Calculated properties

- monoclinic ZrO2, (Nb(Zr)–La(Zr)) defect complex, charge +1, spin 1/2, about C1 symmetry, nucleus: Zr with 7 O at 2.03 to 2.32 Å, 2.23 Å from the atom with the most spin: PBEsol on HSE06 geometries (remark: a lower, rearranged state exists; the isotropic part lacks core polarization) anisotropic component (A∥ − A_iso)/2 of the ⁹¹Zr hyperfine tensor -3.56 MHz
- HfZrO4 in Pc, Y on Zr's site next to interstitial H, polar orthorhombic phase, Hf and Zr in alternate (001) planes, charge -1, spin 1/2, about C1 symmetry, nucleus: Zr with 7 O at 2.05 to 2.25 Å, 3.53 Å from the atom with the most spin: DD-PBE0 on HSE06 geometries (remark: hardly checked against measurements for such a metal; this charge is never the stable one; the orbital term is left out, and may be large; the isotropic part lacks core polarization) anisotropic component (A∥ − A_iso)/2 of the ⁹¹Zr hyperfine tensor 1.04 MHz
- ZrSiO4 in I41/amd, vacancy of O next to a vacancy of Si, charge -1, spin 1/2, about C1 symmetry, nucleus: Zr with 8 O at 2.00 to 2.40 Å, 2.15 Å from the atom with the most spin: DD-PBE0 on HSE06 geometries (remark: this charge is never the stable one; the isotropic part lacks core polarization) anisotropic component (A∥ − A_iso)/2 of the ⁹¹Zr hyperfine tensor -1.98 MHz
- α-quartz SiO2 in P3221, Zr on Si's site next to interstitial O, charge +1, spin 1/2, about C1 symmetry, nucleus: Zr with 6 O at 1.89 to 2.52 Å, part of the defect, 2.32 Å from the atom with the most spin: PBEsol on HSE06 geometries (remark: the isotropic part lacks core polarization) anisotropic component (A∥ − A_iso)/2 of the ⁹¹Zr hyperfine tensor -0.36 MHz